Computed values

1. Y2Pt4InGa3 in P-4m2: r2SCAN meta-GGA Pt–Ga nearest-neighbor distance 2.43 Å, Pt–In nearest-neighbor distance 2.70 Å, Y–Pt nearest-neighbor distance 3.11 Å
2. Sr2Rh3ZnSn4 in P-4m2: r2SCAN meta-GGA Rh–Sn nearest-neighbor distance 2.63 Å, Zn–Sn nearest-neighbor distance 2.69 Å, Sr–Sn nearest-neighbor distance 3.47 Å
3. Ir2CuB2 in I4/mmm: r2SCAN meta-GGA dNN(B–B) 2.05 Å, Ir–B nearest-neighbor distance 2.13 Å, Ir–Cu nearest-neighbor distance 2.63 Å
4. YMn3Pd12 in P4/mmm: r2SCAN meta-GGA Mn–Pd nearest-neighbor distance 2.75 Å, dNN(Pd–Pd) 2.75 Å, Y–Pd nearest-neighbor distance 2.80 Å
5. SrGa2Ge2 in Pnma: r2SCAN meta-GGA Ga–Ge nearest-neighbor distance 2.47 Å, Sr–Ge nearest-neighbor distance 3.28 Å
6. Na2CuInF8 in P-1: r2SCAN meta-GGA Cu–F nearest-neighbor distance 1.76 Å, In–F nearest-neighbor distance 2.03 Å, Na–F nearest-neighbor distance 2.24 Å
7. Ba3CrU2S9 in P-3m1: r²SCAN+rVV10 Cr–S nearest-neighbor distance 2.38 Å, U–S nearest-neighbor distance 2.55 Å, Ba–S nearest-neighbor distance 3.53 Å
8. K2YGaCl6 in R3: r²SCAN+rVV10 Y–Cl nearest-neighbor distance 2.63 Å, Ga–Cl nearest-neighbor distance 2.89 Å, K–Cl nearest-neighbor distance 3.08 Å
9. GdAg3Br6 in C2: r²SCAN+rVV10 Ag–Br nearest-neighbor distance 2.81 Å, Gd–Br nearest-neighbor distance 2.83 Å
10. Au3Zn5 in Cmmm: r2SCAN meta-GGA Au–Zn nearest-neighbor distance 2.67 Å, dNN(Zn–Zn) 2.75 Å
11. Ba2Cd2As2O in P63/mmc: r²SCAN+rVV10 Cd–O nearest-neighbor distance 2.28 Å, Ba–O nearest-neighbor distance 2.61 Å, Cd–As nearest-neighbor distance 2.69 Å, Ba–As nearest-neighbor distance 3.34 Å
12. Fe2Rh2Pt5 in Fmmm: r2SCAN meta-GGA Fe–Rh nearest-neighbor distance 2.65 Å, Fe–Pt nearest-neighbor distance 2.66 Å, dNN(Pt–Pt) 2.68 Å
13. Cs2Ag2Ni(SCN)6·2H2O in P21/c: r²SCAN+rVV10 O–H nearest-neighbor distance 0.98 Å, C–N nearest-neighbor distance 1.17 Å, C–S nearest-neighbor distance 1.63 Å, Ni–N nearest-neighbor distance 2.01 Å, Ag–S nearest-neighbor distance 2.52 Å, Cs–O nearest-neighbor distance 3.21 Å
14. Cr4Pt15Cu in P4/mmm: r2SCAN meta-GGA Cr–Pt nearest-neighbor distance 2.74 Å, Pt–Cu nearest-neighbor distance 2.74 Å, dNN(Pt–Pt) 2.74 Å
15. Ta2PdPt9 in P4/mmm: r2SCAN meta-GGA Ta–Pt nearest-neighbor distance 2.68 Å, dNN(Pt–Pt) 2.77 Å, Pd–Pt nearest-neighbor distance 2.80 Å
16. double perovskite K2NaAlH6: r2SCAN meta-GGA Al–H nearest-neighbor distance 1.76 Å, Na–H nearest-neighbor distance 2.26 Å, K–H nearest-neighbor distance 2.85 Å
17. Ca3Mn2N4 in C2/m: r2SCAN meta-GGA Mn–N nearest-neighbor distance 1.89 Å, Ca–N nearest-neighbor distance 2.39 Å
18. La6SnAs2Te3 in C2/m: r²SCAN+rVV10 La–As nearest-neighbor distance 3.05 Å, La–Sn nearest-neighbor distance 3.16 Å, La–Te nearest-neighbor distance 3.24 Å
19. Ni3Pt4Sn in I4/mmm: r2SCAN meta-GGA Ni–Pt nearest-neighbor distance 2.60 Å, Pt–Sn nearest-neighbor distance 2.76 Å
20. CaYInCl6 in P-31c: r²SCAN+rVV10 Y–Cl nearest-neighbor distance 2.64 Å, Ca–Cl nearest-neighbor distance 2.73 Å, In–Cl nearest-neighbor distance 3.14 Å
21. AcNiTcO6 in P312: r²SCAN+U Tc–O nearest-neighbor distance 1.88 Å, Ni–O nearest-neighbor distance 2.02 Å, Ac–O nearest-neighbor distance 2.52 Å
22. LaNi3Si2 in P63/mmc: r2SCAN meta-GGA Ni–Si nearest-neighbor distance 2.29 Å, dNN(Ni–Ni) 2.50 Å, La–Si nearest-neighbor distance 3.14 Å
23. C12H20CoN6O8S2 in C2/m: r²SCAN+rVV10 O–H nearest-neighbor distance 0.98 Å, C–H nearest-neighbor distance 1.08 Å, C–N nearest-neighbor distance 1.18 Å, O–N nearest-neighbor distance 1.29 Å, C–S nearest-neighbor distance 1.63 Å, Co–N nearest-neighbor distance 2.05 Å
24. FeC4PH12Br4 in F-43m: r²SCAN+rVV10 C–H nearest-neighbor distance 1.09 Å, C–P nearest-neighbor distance 1.79 Å, Fe–Br nearest-neighbor distance 2.34 Å
25. BaYPd2Al4 in Amm2: r2SCAN meta-GGA Pd–Al nearest-neighbor distance 2.52 Å, Y–Pd nearest-neighbor distance 3.02 Å, Ba–Pd nearest-neighbor distance 3.04 Å
26. KTl2GaI4 in P2/m: r²SCAN+rVV10 Ga–I nearest-neighbor distance 3.34 Å, K–I nearest-neighbor distance 3.42 Å, Tl–I nearest-neighbor distance 3.45 Å
27. RhPd2Pt in P4/mmm: r2SCAN meta-GGA dNN(Pd–Pd) 2.74 Å, Rh–Pt nearest-neighbor distance 2.74 Å
28. BaCaVO(PO4)2 in P21/c: r²SCAN+U P–O nearest-neighbor distance 1.51 Å, V–O nearest-neighbor distance 1.61 Å, Ca–O nearest-neighbor distance 2.31 Å, Ba–O nearest-neighbor distance 2.65 Å
29. Cs2NbI4Br2 in I4/mmm: r²SCAN+rVV10 Nb–Br nearest-neighbor distance 2.53 Å, Nb–I nearest-neighbor distance 2.84 Å, Cs–I nearest-neighbor distance 3.93 Å
30. K3Ba2PaO6 in C2/m: r2SCAN meta-GGA Pa–O nearest-neighbor distance 2.21 Å, Ba–O nearest-neighbor distance 2.69 Å, K–O nearest-neighbor distance 2.74 Å
31. TaHI6 in P-1: r²SCAN+rVV10 H–I nearest-neighbor distance 1.91 Å, Ta–I nearest-neighbor distance 2.71 Å
32. CsTiSe2 in C2/c: r²SCAN+rVV10 Ti–Se nearest-neighbor distance 2.45 Å, Cs–Se nearest-neighbor distance 3.73 Å